| formula | symmetry | system | functional | height above the unrelaxed step edge [Å] | offset from the unrelaxed step edge towards the lower terrace [Å] | shortest Al-Cu distance [Å] |
|---|---|---|---|---|---|---|
| Cu | Fm-3m | solute Al on the (111) surface, unreconstructed, with the A step (close-packed, with a square microfacet), on the vicinal (557) surface with terraces 12.4 Å wide, one Al per 7.6 Å of step, with Al in place of a step-edge Cu atom | DFT-PBEsol | -0.07 | -0.08 | 2.51 |